First-principles data

V_O near the a-Al2O3/a-SiO2 interface (at a depth of 0.5 Å in amorphous SiO2 from interface 1, with 1 Al and 1 Si nearest neighbors) was studied in hybrid DFT (HSE06) (remark: one site in one model; a metastable level; this method missed its lab check; includes rebonding), where its charge transition level above the a-Al2O3 VBM for +1 → 0, at the fixed geometry of the initial charge state equals 3.60 eV, its ionic relaxation energy in charge state 0 after a vertical transition from charge state +1 equals 2.16 eV, its charge transition level above the a-Al2O3 VBM for 0 → +1, at the fixed geometry of the initial charge state equals -0.11 eV, its ionic relaxation energy in charge state +1 after a vertical transition from charge state 0 equals 1.56 eV and its ΔQ (+1/0) equals 4.0 amu^½ Å.